DFT results

* Ag₂HgGeTe₄ (I-42m, No. 121), (100) face, 15.8 Å thick layer: HSE12s calculated smallest direct gap 1.058 eV
* Na-Sr-Bi compound NaSrBi, (10-10) film, thickness t ≈ 7 Å (ordered-cell indices), Ba substitution at the outermost Sr sites: HSE calculated smallest direct gap 0.692 eV
* beryllium mercury zinc telluride BeHgZnTe₃ (Imm2, No. 44), (010) face, 4.3 Å thick layer: sX-LDA calculated smallest direct gap 2.097 eV
* lead cadmium telluride Pb₄CdTe₅, (100) film, ~8 Å thick ({322} of the parent cubic lattice), outermost Te replaced by S: r²SCAN calculated smallest direct gap 0.853 eV
* potassium thallium oxide KTlO₂ (R-3m, No. 166), (11-20) face, 6.9 Å thick layer: LDA calculated smallest direct gap 1.616 eV
* Ga₃As₂Sb (P31m, No. 157), (10-10) face, 18.5 Å thick layer: HSE calculated smallest direct gap 1.129 eV
* cadmium zinc sulfide Cd₄ZnS₅, (010) film, ~10 Å thick ({110} of the parent cubic lattice), outermost S replaced by Se: HSEsol calculated smallest direct gap 2.273 eV
* antimony monophosphide (R3m, No. 160), sheet, layer count 1: HISS calculated smallest direct gap 2.997 eV
* calcium lead telluride CaPb₂Te₃, (010) film, approximately 10 Å thick, with Ba on the outermost Ca sites: HISS calculated smallest direct gap 1.817 eV
* HgAsP (R3m, No. 160), (11-20) face, 7.0 Å thick layer: HSE calculated smallest direct gap 0.683 eV
* Rb₂KOCl (Cmcm, No. 63), (110) face, 11.8 Å thick layer: HSE calculated smallest direct gap 1.777 eV
* magnesium zirconium nitride MgZrN₂ (Pnma, No. 62): HSE calculated smallest direct gap 2.509 eV
* KCaAs (P4/nmm), (100) surface, 5.1 Å film: HSE calculated smallest direct gap 1.301 eV
* Nb₃TeCl₇ (P-3m1, No. 164): r2SCAN+D3(BJ) calculated smallest direct gap 0.894 eV
* K-Na-Bi compound K₃Na₃Bi₂ (P3m1, No. 156): HSEsol calculated smallest direct gap 0.315 eV, hole mass (harmonic mean over directions) 0.406 m_e
* AgInP₂Se₆ (P-31c, No. 163), sheet, 2L: GW (G0W0@r2SCAN) calculated smallest direct gap 2.284 eV